First-principles data

crystal  space group  case  method  remark  net spin magnetic moment per cell [μB]  maximum atom-resolved spin moment [μB]
In5Al2PAs6  Imm2  Hf substituting for In (site 2 of 5), 1 in 10  PBEsol  doubtful  0.167  0.060
Y$_2$O$_2$BrI  P4mm  neutral bromine monovacancy, 48-atom cell  r2SCAN+D3(BJ)  -  1  0.026
CdAlSbSe  R3m  Sn substituting for Sb, 1 in 16  r2SCAN  doubtful  0.500  0.062
ZnPdF$_6$  R$\bar{3}$  substitutional gallium impurity at the zinc site, 1 in 4  r2SCAN  -  1  0.239